{"compound": "monoclinic BaTeSe2", "space_group": "C2/c", "method": "GGA-PBEsol", "E_form [eV/atom]": -1.03}
{"compound": "monoclinic ordered Mg0.75Zn0.25O", "space_group": "Cm", "method": "MS-PBEl", "remark": "doubtful: it includes the strain energy of another functional's geometry", "E_form [eV/atom]": -2.30}
{"compound": "monoclinic MoAs2 (molybdenum arsenide)", "space_group": "C2/m", "method": "GGA-PBEsol", "E_form [eV/atom]": -0.31}
{"compound": "orthorhombic VRh5 intermetallic", "space_group": "Cmmm", "method": "rev-vdW-DF2", "remark": "doubtful: it includes the strain energy of another functional's geometry", "E_form [eV/atom]": -0.27}
{"compound": "tetragonal Y5Bi4Te (yttrium bismuth telluride)", "space_group": "I4/m", "method": "GGA-PBEsol", "E_form [eV/atom]": -1.07}
{"compound": "Mg2Cu4SiGeS6Se2", "space_group": "Cm", "method": "GGA-PBEsol", "E_form [eV/atom]": -0.64}
{"compound": "triclinic K2SeSO8", "space_group": "P1", "method": "vdW-DF-cx", "E_form [eV/atom]": -1.30}
{"compound": "orthorhombic LiSrBi intermetallic", "space_group": "Pnma", "method": "PET-OMat-S (machine-learned potential)", "E_form [eV/atom]": -0.82}